DFT results

Pt₂AgS₃ (P3̄m1, trigonal), neutral Pt-on-Ag antisite, 36-atom host supercell by PBEsol+SOC (remark: doubtful: the moment doesn't fit the electron count, so bands are partly filled on this k-mesh) => net spin magnetisation per cell 0.563 μ_B, maximum spin magnetic moment on a single atom 0.129 μ_B, largest orbital moment magnitude on any atom 0.087 μ_B
Zr₂TiS₆ (P3̄m1, trigonal), neutral Ti vacancy, 36-atom host supercell by r2SCAN meta-GGA (remark: doubtful: the moment doesn't fit the electron count, so bands are partly filled on this k-mesh) => net spin magnetisation per cell 0.667 μ_B, maximum spin magnetic moment on a single atom 0.127 μ_B
Na₃Mn₂SbO₆ (C2/m, monoclinic), Pb dopant on a Mn site, 1 out of 6 by DFT-LDA => net spin magnetisation per cell 5 μ_B, maximum spin magnetic moment on a single atom 4.732 μ_B
HfSn₂PtS₈ (P3m1, trigonal), Br dopant on a S site (site 6 of 8), 1 out of 24 by r2SCAN meta-GGA (remark: doubtful: the moment doesn't fit the electron count, so bands are partly filled on this k-mesh) => net spin magnetisation per cell 0.599 μ_B, maximum spin magnetic moment on a single atom 0.056 μ_B
2H-gallium(III) phosphide, Te dopant on a Ga site, 1 out of 18 by WC (remark: doubtful) => net spin magnetisation per cell 0.251 μ_B, maximum spin magnetic moment on a single atom 0.034 μ_B
K₂AuSb (Cmcm, orthorhombic), neutral Sb vacancy, 32-atom host supercell by N12 (remark: doubtful) => net spin magnetisation per cell 0.457 μ_B, maximum spin magnetic moment on a single atom 0.020 μ_B
ScSbO4 (C2/c), neutral Sb vacancy, 24-atom cell by DFT (PBEsol) => net spin magnetisation per cell 5 μ_B, maximum spin magnetic moment on a single atom 1.081 μ_B
MnPdNiAu (I4̄m2, tetragonal), Cu dopant on a Ni site, 1 out of 8 by DFT (PBEsol) (remark: doubtful) => net spin magnetisation per cell 0.206 μ_B
ScPd2Ni (P4/mmm), neutral Pd-on-Sc antisite, 32-atom cell by DFT (PBEsol) (remark: doubtful) => net spin magnetisation per cell 3.037 μ_B
ε-indium monoselenide, Fe dopant on a Se site (site 1 of 2), 1 out of 16 by rVV10 => net spin magnetisation per cell 2 μ_B, maximum spin magnetic moment on a single atom 2.552 μ_B
Nb₃Ni₅Sb₅ (C2, monoclinic), neutral Ni-on-Nb antisite (site 2 of 2), 26-atom host supercell by DFT (PBEsol) (remark: doubtful) => net spin magnetisation per cell 0.426 μ_B, maximum spin magnetic moment on a single atom 0.180 μ_B
ZrTiSnS₆ (P3m1, trigonal), Sc dopant on a Ti site, 1 out of 4 by rVV10 (remark: doubtful: the moment doesn't fit the electron count, so bands are partly filled on this k-mesh) => net spin magnetisation per cell 0.831 μ_B, maximum spin magnetic moment on a single atom 0.082 μ_B
Ba₂AlTaO₆ (barium aluminum tantalate) (Fm3̄m, cubic), W dopant on a Ta site, 1 out of 4 by PBEsol+SOC => net spin magnetisation per cell 0.968 μ_B, maximum spin magnetic moment on a single atom 0.625 μ_B, largest orbital moment magnitude on any atom 0.476 μ_B
B-tantala, Ir dopant on a Ta site, 1 out of 8 by r2SCAN meta-GGA => net spin magnetisation per cell 2 μ_B
BiTaO₄ (bismuth tantalate) (P1̄, triclinic), Ce dopant on a Ta site (site 1 of 2), 1 out of 4 by r2SCAN-L => net spin magnetisation per cell 0.985 μ_B, maximum spin magnetic moment on a single atom 0.160 μ_B
Rh₂O₃ (rhodium sesquioxide) (Pbcn, orthorhombic), P dopant on an O site (site 1 of 2), 1 out of 24 by DFT (PBEsol) (remark: doubtful: the moment doesn't fit the electron count, so bands are partly filled on this k-mesh) => net spin magnetisation per cell 0.703 μ_B, maximum spin magnetic moment on a single atom 0.076 μ_B
Ga₇AlN₈ (P3m1, trigonal), Mg dopant on a Ga site (site 2 of 7), with 14.3% magnesium by r2SCAN+rVV10 (remark: doubtful: the moment doesn't fit the electron count, so bands are partly filled on this k-mesh) => net spin magnetisation per cell 0.897 μ_B, maximum spin magnetic moment on a single atom 0.685 μ_B
elpasolite Rb₂NaCuF₆, Ag dopant on a Cu site, 1 out of 4 by DFT (PBEsol) => net spin magnetisation per cell 4 μ_B, maximum spin magnetic moment on a single atom 1.084 μ_B
NaInSi₂O₆ (C2/c, monoclinic), Al dopant on a Si site, 1 out of 8 by r2SCAN+rVV10 => net spin magnetisation per cell 1 μ_B, maximum spin magnetic moment on a single atom 0.642 μ_B
HfZrTiS6 (P3m1), Sb substituting for S (site 6 of 6), 1 in 24 by r2SCAN+D3(BJ) (remark: doubtful: the moment doesn't fit the electron count, so bands are partly filled on this k-mesh) => net spin magnetisation per cell 0.556 μ_B, maximum spin magnetic moment on a single atom 0.185 μ_B
6H-BTO, Ag dopant on a Ti site (site 1 of 2), 1 out of 6 by PBEsol+SOC => net spin magnetisation per cell 1 μ_B, maximum spin magnetic moment on a single atom 0.317 μ_B, largest orbital moment magnitude on any atom 0.038 μ_B
defect chalcopyrite cadmium thioaluminate (I4̄, tetragonal), Zn dopant on an Al site (site 2 of 2), 1 out of 10 by DFT (PBEsol) => net spin magnetisation per cell 0.998 μ_B, maximum spin magnetic moment on a single atom 0.091 μ_B
Tl3CoCl5 (I4/mcm), Rb substituting for Tl (8-fold site), 1 in 12 by r2SCAN meta-GGA => net spin magnetisation per cell 12 μ_B, maximum spin magnetic moment on a single atom 2.532 μ_B
Zn3Ga2Ge3N8 (P-4), C substituting for N (next to 1 Ga, 2 Ge and 1 Zn), 1 in 16 by DFT (PBEsol) (remark: doubtful) => net spin magnetisation per cell 0.170 μ_B, maximum spin magnetic moment on a single atom 0.035 μ_B
β-lithium orthotantalate, Ni dopant on a Li site (site 1 of 3), 1 out of 12 by r2SCAN+rVV10 => net spin magnetisation per cell 1 μ_B, maximum spin magnetic moment on a single atom 1.015 μ_B
CaNiN (calcium nickel nitride) (P4₂/mmc, tetragonal), Co dopant on a Ni site, 1 out of 8 by HSE06 hybrid DFT (remark: doubtful) => net spin magnetisation per cell 7 μ_B, maximum spin magnetic moment on a single atom 1.713 μ_B
La₂Cu₃MnGe₄ (C222, orthorhombic), In dopant on a Ge site (site 1 of 3), 1 out of 12 by HSE06 hybrid DFT (remark: doubtful) => net spin magnetisation per cell 12.83 μ_B
GaS (gallium(II) sulfide) (R3̄m, rhombohedral), Te dopant on a Ga site, 1 out of 14 by DFT-LDA => net spin magnetisation per cell 1 μ_B, maximum spin magnetic moment on a single atom 0.411 μ_B
D03 Fe3Ga (Fm-3m), Hg substituting for Ga, 25% Hg by HISS (remark: doubtful: the run may have ended in a false, metastable or unconverged electronic or spin state) => net spin magnetisation per cell 34.95 μ_B, maximum spin magnetic moment on a single atom 3.167 μ_B
SrAlNbO₅ (C2/c, monoclinic), neutral Al vacancy, 32-atom host supercell by rVV10 => net spin magnetisation per cell 1 μ_B, maximum spin magnetic moment on a single atom 0.549 μ_B
Li₂Ag₂TiS₄ (I4̄2m, tetragonal), Sb dopant on a Ti site, 1 out of 4 by vdW-DF-C09 => net spin magnetisation per cell 1 μ_B, maximum spin magnetic moment on a single atom 0.169 μ_B
scandium aluminate perovskite (Pnma, orthorhombic), Li dopant on an Al site, 1 out of 8 by PBEsol+SOC (remark: doubtful: the moment doesn't fit the electron count, so bands are partly filled on this k-mesh) => net spin magnetisation per cell 1.319 μ_B, maximum spin magnetic moment on a single atom 0.163 μ_B, largest orbital moment magnitude on any atom 0.003 μ_B